DFT results

According to DFT (PBEsol), neutral N_i in Hf2MoGa5 in I4/mmm, no. 139 (32-atom cell) has a mean density of states in a window of roughly ±0.4 eV centred on EF of 0.470 states/eV per atom.
At the BLYP level, Y6PAs5 in C2/m, no. 12 shows a mean density of states in a window of roughly ±0.4 eV centred on EF of 0.101 states/eV per atom.
According to HSE06 hybrid DFT, Cd_Pd in Y3Pd2Sn3 in P31m, no. 157 (1 in 6) (remark: doubtful: the cells may differ in a second way, such as a distortion that only some of them made, so their differences needn't come from the stated change) has a mean density of states in a window of roughly ±0.4 eV centred on EF of 0.369 states/eV per atom.
At the HSE06 hybrid DFT level, Al_Si (next to 6 Ni and 2 Si) in ordered NiGe0.25Si0.75 in Cmc21, no. 36 (16.7% Al) shows a mean density of states in a window of roughly ±0.4 eV centred on EF of 0.189 states/eV per atom.
At the r2SCAN meta-GGA level, a neutral Ir vacancy in Ti3Ir2Pd in P4/mmm (24-atom cell) shows a mean density of states in a window of roughly ±0.4 eV centred on EF of 0.933 states/eV per atom.
According to DFT (PBEsol), W_Zr in ordered Hf0.5Zr0.5Al2 in F-43m, no. 216 (1 in 4) has a mean density of states in a window of roughly ±0.4 eV centred on EF of 0.421 states/eV per atom.
At the HSE06 hybrid DFT level, In_Al in Ca2Rh3Al in R-3m, no. 166 (1 in 4) shows a mean density of states in a window of roughly ±0.4 eV centred on EF of 0.392 states/eV per atom.
At the r2SCAN meta-GGA level, Mo_Ti in ordered TiIn0.5Al0.5 in P4/mmm, no. 123 (1 in 16) shows a mean density of states in a window of roughly ±0.4 eV centred on EF of 0.722 states/eV per atom.